DFT results

compound  system  theory  result
intermediate minimum on the potential energy surface for the gas-phase ligand exchange TaBr5 + BCl3 → TaBr4Cl + BBrCl2  singlet state, old and new bonds both present  ωB97X-D3(BJ)  length of the Ta–Br bond that is cleaved in the reaction 2.66 Å; Mayer bond index of the Ta-Br bond that the reaction cleaves 0.62; length of the B–Cl bond that is cleaved in the reaction 1.93 Å; Mayer bond index of the B-Cl bond that the reaction cleaves 0.82; Ta-Cl internuclear distance for the bond formed in going from reactants to products 2.57 Å; Ta-Cl MBO (bond formed on reaction) 0.56
transition state for the gas-phase ligand-exchange reaction TaH2Br3 + SiH4 → TaH3Br2 + SiH3Br  on the singlet potential energy surface  ωB97X-D3(BJ)  interatomic distance R(Ta-Br) of the cleaving bond 2.63 Å; Mayer bond order of the scissile tantalum–bromine bond 0.59; interatomic distance R(Si-H) of the cleaving bond 1.75 Å; Mayer bond order of the scissile silicon–hydrogen bond 0.35; length of the forming Ta–H bond 1.81 Å; Ta–H Mayer bond order (forming bond) 0.53